First-principles data

optB88-vdW//r2SCAN+rVV10 predicts that the reaction [C3H5O]* + Ru(tmm)(CO)3 → [C3H5O]Ru(tmm)(CO)2* + CO (Ru(tmm)(CO)3 = tricarbonyl(trimethylenemethane)ruthenium) at a full inhibitor layer of acetone (bound by acetone → C3H5O* + ½ H2; 3.4 per nm²) on clean TiN(100) surface (1.78 nm² cell) (remark: not checked against measurements; a higher saddle may lie on the way; from a constrained structure, not a true saddle; its electronic state is in doubt; the constraint may raise the top; the true top may be higher) has a ΔE‡ (from the adsorbed state) of 2.80 eV.
HSE06-D3(BJ)//r2SCAN+rVV10 gives the reaction [C5H7O2]* + Hf(MeCp)2Me2 → Me* + [C5H7O2]Hf(MeCp)2Me* (Hf(MeCp)2Me2 = dimethylbis(methylcyclopentadienyl)hafnium) at a full inhibitor layer of acetylacetone (enol) (bound by Hacac + OH* → C5H7O2* + H2O; 3.3 per nm²), less one molecule per cell, on amorphous HfO2 with 6.7 OH/nm² (1.19 nm² cell) (remark: not checked against measurements; an unconfirmed saddle; one patch of a glass that a learned potential made) a saddle-point energy relative to the isolated reactants of 1.31 eV and a ΔE‡ (from the adsorbed state) of 2.11 eV.
r2SCAN+rVV10 gives the reaction Ru(tmm)(CO)3 → Ru(tmm)(CO)2* + CO* (Ru(tmm)(CO)3 = tricarbonyl(trimethylenemethane)ruthenium) at a full inhibitor layer of (tert-butyl)(dimethylamino)dimethylsilane (bound by SiMe2(tBu)(NMe2) → SiC8H20N* + ½ H2; 1.9 per nm²), less one molecule per cell, on bare Ru(0001) (1.57 nm² cell) (remark: an unconfirmed saddle) a Bader partial charge on the reacting C atom in the transition-state structure of 0.49 e.
transition-state theory on optB88-vdW//r2SCAN+rVV10 predicts that H2 adsorbed on Si(100)-(2×1), with one H on each dimer atom, carrying the product of Si-H* + Ru(tmm)(CO)3 → Si-Ru(CO)3(tmm·H)* (1.18 nm² cell) (remark: not checked against measurements; the precursor's own reaction is doubtful) has a 150 °C rate constant for desorption as the intact molecule, as log10(k/s⁻¹) of 12.3, a 250 °C rate constant for desorption as the intact molecule, as log10(k/s⁻¹) of 12.2, a 350 °C rate constant for desorption as the intact molecule, as log10(k/s⁻¹) of 12.1 and a 450 °C rate constant for desorption as the intact molecule, as log10(k/s⁻¹) of 12.0.